We ran rev-vdW-DF2//r2SCAN+rVV10 on the reaction O-H* + O-Sn(OH)3* → (O)2Sn(OH)2* + H2O (condensation; following O-H* + SnCl4 → O-SnCl3* + HCl and then O-SnCl3* + H2O → O-SnCl2(OH)* + HCl and then O-SnCl2(OH)* + H2O → O-SnCl(OH)2* + HCl and then O-SnCl(OH)2* + H2O → O-Sn(OH)3* + HCl; the grafted Sn is bonded to one O and one OH of the surface) on amorphous SiO₂ surface with 4.1 OH groups per square nanometer (1.45 nm² cell) (remark: not checked against measurements; one patch of a glass that a learned potential made) and found that its energy of the separated products relative to the initial state is 0.41 eV, its reaction energy to the adsorbed products, before desorption is -0.36 eV and its desorption energy of the gas-phase product is 0.78 eV.

We ran rev-vdW-DF2//r2SCAN+rVV10 on the etch step HCl(g) → Cl (on 1 Si) + H (on 1 N) (HCl splitting its H-Cl bond, starting over Si and N) on β-Si₃N₄(101̄0) (clean surface) (1.32 nm² cell) (remark: not checked against measurements) and found that its ΔE_rxn from isolated reactants to product is -3.97 eV.